First-principles data

crystal, space group, system, functional, remark, result
(pentafluorophenyl)silver(I) (AgC6F5), No. 63, -, LDA, -, calculated max. energy gap near EF 2.632 eV; calculated E_gap (HOMO-LUMO) 2.632 eV
(0001)-oriented C40 niobium digermanide surface, -, 13.5 Å thick, PBEsol, -, specific surface energy 2.01 J m-2
epsilon-elemental iron, -, "Be at a substitutional site, substituted fraction x = 1/36", PBEsol+DMFT, -, largest paramagnetic-state d-shell local moment at long times 1.733 μB; max. d-shell μ_inst 2.388 μB
nickel(III) fluoride (NiF3), -, "(11-20)-oriented film, ~10 Å thick, outermost F replaced by Cl", HSE03, doubtful: this k-mesh is coarse for a metal, EA 6.68 eV
SrAg4 intermetallic, No. 139, "neutral Ag vacancy (8-fold site), supercell of 25 atoms", r2SCAN, -, electronic density of states near the Fermi level (within about 0.4 eV) 0.330 states/eV per atom
RuRh2Pt intermetallic, No. 139, "Zn replacing Pt, dopant: Zn, 12.5%", r2SCAN, -, electronic density of states near the Fermi level (within about 0.4 eV) 1.079 states/eV per atom
cadmium monoxide (CdO), No. 140, "(101) surface, 8.0 Å thick", r2SCAN, -, EA 4.55 eV
disilicon carbide (Si2C), No. 141, "N replacing C, substituted fraction x = 1/10", LDA+SOC, -, electronic density of states near the Fermi level (within about 0.4 eV) 0.277 states/eV per atom